When Ba$_{2}$MgBe$_{3}$P$_{4}$ (space group No. 21) is calculated with diffusion Monte Carlo on cohesion (with LDA's fixed nodes, against r2SCAN+rVV10), the change in cohesive energy on going from DFT to diffusion QMC is -0.34 eV per atom.
We ran diffusion Monte Carlo on cohesion (with LDA's fixed nodes, against r2SCAN+rVV10) on rock-salt strontium oxide and found that its change in cohesive energy on going from DFT to diffusion QMC is -0.26 eV per atom.
When rhombohedral potassium iodate is calculated with diffusion Monte Carlo on cohesion (with LDA's fixed nodes, against r2SCAN), the change in cohesive energy on going from DFT to diffusion QMC is -0.11 eV per atom.
We ran diffusion Monte Carlo on cohesion (with LDA's fixed nodes, against r2SCAN+rVV10) on (ClOF3)2(Cl2) (space group P-1) and found that its change in cohesive energy on going from DFT to diffusion QMC is -0.35 eV per atom.
We ran diffusion Monte Carlo on cohesion (with LDA's fixed nodes, against r2SCAN+rVV10) on NaHF2 (space group R-3m) and found that its change in cohesive energy on going from DFT to diffusion QMC is -0.01 eV per atom.
We ran diffusion Monte Carlo on cohesion (with LDA's fixed nodes, against r2SCAN+rVV10) on potassium bromate (KBrO$_{3}$) (space group No. 160) and found that its change in cohesive energy on going from DFT to diffusion QMC is -0.22 eV per atom.
We ran diffusion Monte Carlo on cohesion (with LDA's fixed nodes, against r2SCAN+rVV10) on CaBe$_{2}$As$_{2}$ (space group No. 164) and found that its change in cohesive energy on going from DFT to diffusion QMC is -0.40 eV per atom.
We ran diffusion Monte Carlo on cohesion (with LDA's fixed nodes, against r2SCAN) on NaMgCl3 (space group R-3) and found that its change in cohesive energy on going from DFT to diffusion QMC is 0.05 eV per atom.